DFT results

- Y3ScO6 (space group R3), -0.5% biaxial strain in the (10-10) plane: DFT (PBEsol) out-of-plane strain normal to (101̄0) 0.446 %